First-principles data

Crystal & Symmetry & Case & Theory & Remark & Formation energy [eV] \\
\hline
Zn2HfSnO6 & R3 & neutral O vacancy (3-fold site), 40-atom cell, from the pure elements & MACE-MPA-0 (machine-learned potential) & - & 4.7 \\
HfSnS3Se & P3m1 & neutral S vacancy (site 1 of 3), 24-atom cell, from the pure elements & MACE-MPA-0+D3(BJ) (machine-learned potential) & - & 1.9 \\
YbTlSSe & R3m & neutral S-on-Se antisite, 28-atom cell, from the pure elements & MACE-MPA-0 (machine-learned potential) & doubtful: it relaxed to a cell whose proportions differ from the given one's by over 8% & -0.1 \\
WMo₂Ge₆ & C2/m, No. 12 & neutral Mo on the Ge site (next to 5 Ge and 5 Mo), 27 atoms per supercell, pure elements as reference & DFT-r2SCAN & doubtful: it includes the strain energy of another functional's geometry & 2.3 \\
VW₂N₃ & Amm2, No. 38 & neutral W-site vacancy (site 1 of 2), 30 atoms per supercell, pure elements as reference & DFT-r2SCAN & - & -2.6 \\
potassium tetrachloropalladate(II) & P4/mmm, No. 123 & neutral Pd-site vacancy, 28 atoms per supercell, pure elements as reference & DFT-r2SCAN & - & 4.0 \\
NbMoB4 & P6/mmm & neutral Mo-on-Nb antisite, 24-atom cell, from the pure elements & MACE-MPA-0 (machine-learned potential) & - & 1.4 \\
LiYHfZr & P3m1, No. 156 & neutral Li-site vacancy, 36 atoms per supercell, pure elements as reference & DFT-PBEsol & - & 1.1 \\
Cd3SSeTe & P3m1 & neutral Cd interstitial, 24-atom cell, from the pure elements & PBE+D3 & doubtful: it includes the strain energy of another functional's geometry & 1.7 \\
Sn₃Ge₃N₈ & P6̄, No. 174 & neutral N-site vacancy (next to 2 Ge and 1 Sn), 28 atoms per supercell, pure elements as reference & optB88-vdW & - & 1.4 \\
A15 Mo₃Os & Pm3̄n, No. 223 & neutral Mo-site vacancy, 32-atom simulation cell, Mo-rich chemical potentials & SevenNet-0 (machine-learned potential) & - & 2.4 \\
Mo₄S₃Se₄Te & P3m1, No. 156 & neutral Mo on the S site (site 1 of 3), 36 atoms per supercell, pure elements as reference & PET-OMat-S (machine-learned potential) & doubtful: it includes the strain energy of another functional's geometry & 4.5 \\